Within r2SCAN molecular dynamics, one impact of a neutral 25 eV C atom on bare monoclinic HfO2(-111) slab (0 K slab, normal-incidence trajectory whose line lies 0.80 Å from O 1.2 Å under the top and 1.59 Å from Hf 1.2 Å under the top) (remark: the total energy wasn't well conserved; one trajectory, not a mean) is found to have an E_kin of the remaining atoms at the final time step (232 fs) of 10.47 eV, an end-of-run PE gain (after 232 fs) of 10.43 eV and a dissipated energy E_diss from damping that mimics the surrounding solid (end of run, 232 fs) of 4.63 eV.
Within r2SCAN molecular dynamics, one impact of a neutral 50 eV Ar atom on bare (111) face of Cu (impacting along the normal, in-plane distances 1.39 Å and 1.43 Å from two uppermost Cu atoms, at 0 K) (remark: one trajectory, not a mean) is found to have an E_kin of the remaining atoms at the final time step (702 fs) of 5.55 eV, an end-of-run PE gain (after 702 fs) of 9.44 eV and a dissipated energy E_diss from damping that mimics the surrounding solid (end of run, 702 fs) of 32.57 eV.
Within r2SCAN molecular dynamics, one impact of a neutral 25 eV Ne atom on rearranged form of bare β-Si3N4(0001) (incident along the normal, on a line that passes 1.78 Å from N 0.8 Å below the top and 0.46 Å from Si 1.9 Å below the top, slab at 0 K) (remark: one trajectory, not a mean) is found to have an E_kin of the remaining atoms at the final time step (171 fs) of 5.98 eV, an end-of-run PE gain (after 171 fs) of 5.37 eV and a dissipated energy E_diss from damping that mimics the surrounding solid (end of run, 171 fs) of 8.08 eV.
Within r2SCAN molecular dynamics, one impact of a neutral 5 eV F atom on clean (100) surface of TiN (impacting along the normal, in-plane distances 1.08 Å from the uppermost N and 1.12 Å from Ti 0.2 Å below the top, at 0 K) (remark: the total energy wasn't well conserved; one trajectory, not a mean) is found to have an E_kin of the remaining atoms at the final time step (310 fs) of 3.61 eV, an end-of-run PE gain (after 310 fs) of -1.62 eV and a dissipated energy E_diss from damping that mimics the surrounding solid (end of run, 310 fs) of 2.91 eV.
Within r2SCAN molecular dynamics, one impact of a neutral 25 eV Cl atom on bromine-terminated silicon (100) in the 2×1 reconstruction (one Br at each end of every dimer) (normal incidence at 0 K, aimed 0.1 Å off the highest Si, the path missing an Br 2.1 Å above the top by 0.77 Å and a top-level Si by 0.10 Å) (remark: one trajectory, not a mean) is found to have an E_kin of the remaining atoms at the final time step (603 fs) of 5.01 eV, an end-of-run PE gain (after 603 fs) of 9.82 eV and a dissipated energy E_diss from damping that mimics the surrounding solid (end of run, 603 fs) of 7.19 eV.
Within r2SCAN molecular dynamics, one impact of a neutral 25 eV H atom on clean (100) surface of MgO (incident along the normal, on a line that passes 1.09 Å from O at the top and 1.11 Å from Mg at the top, slab at 0 K) (remark: the slab is thin for this impact; one trajectory, not a mean) is found to have an E_kin of the remaining atoms at the final time step (97 fs) of 2.05 eV, an end-of-run PE gain (after 97 fs) of 2.42 eV and a dissipated energy E_diss from damping that mimics the surrounding solid (end of run, 97 fs) of 0.50 eV.
One impact of a neutral 25 eV Kr atom on bare (110) face of W (normal incidence, impact line 0.87 Å from a top W atom and 0.84 Å from another W atom 2.1 Å below the top, slab at 0 K) was studied in r2SCAN molecular dynamics (remark: one trajectory, not a mean), where its E_kin of the remaining atoms at the final time step (383 fs) equals 3.50 eV, its end-of-run PE gain (after 383 fs) equals 5.26 eV and its dissipated energy E_diss from damping that mimics the surrounding solid (end of run, 383 fs) equals 7.29 eV.
Within r2SCAN molecular dynamics, one impact of a neutral 35 eV Ar atom on bare p(2×2)-reconstructed Si0.5Ge0.5(100) surface with buckled dimers (incident along the normal, aimed at a point 0.1 Å from the highest atom, which is Ge, on a line that passes 0.09 Å from Ge at the top and 1.84 Å from Ge 1.7 Å below the top, slab at 0 K) (remark: the slab is thin for this impact; one trajectory, not a mean) is found to have an E_kin of the remaining atoms at the final time step (486 fs) of 5.32 eV, an end-of-run PE gain (after 486 fs) of 12.52 eV and a dissipated energy E_diss from damping that mimics the surrounding solid (end of run, 486 fs) of 14.46 eV.
Within r2SCAN molecular dynamics, one impact of a neutral 5 eV H atom on amorphous SiO2 with 4.1 Si-CH3 per nm² (0° incidence, aim 0.1 Å from the highest Si atom, line of flight 1.28 Å from H at +1.7 Å and 1.40 Å from C at +0.8 Å relative to the top, T_slab = 0 K) (remark: one trajectory, not a mean; a learned potential made the glass) is found to have an E_kin of the remaining atoms at the final time step (83 fs) of 0.22 eV, an end-of-run PE gain (after 83 fs) of 0.27 eV and a dissipated energy E_diss from damping that mimics the surrounding solid (end of run, 83 fs) of 0.01 eV.